cubic BaF2, initial symmetry C2/m
functional: DFT (PBEsol)
energy relative to the fluorite structure: 0.02 meV/atom
Poisson's ratio (Hill average): 0.318
longitudinal speed of sound in a polycrystal: 4.384 km/s
transverse speed of sound in a polycrystal: 2.267 km/s
elastic Debye temperature: 282.1 K
measured: Poisson's ratio = 0.31 (cubic, 293 K, polycrystal average from single-crystal data), longitudinal speed of sound = 4.342 km/s (fluorite, 298 K, Hill average, pulse superposition), transverse speed of sound = 2.28 km/s (fluorite, polycrystal), Debye temperature = 294 K (CaF2 type, 298 K, diffraction, X-ray Debye-Waller factors)